First-principles data

Calculations on Mn2Pd3Ag4Au2 [C2/m] with PBEsol yield a D_calc of 12.14 g cm⁻³, a mean nearest-neighbour distance of 2.764 angstrom, an a-axis length of 8.807 angstrom, a unit-cell parameter b of 3.957 angstrom, a c of 10.26 angstrom and a cell angle beta (conventional cell) of 106.3 °.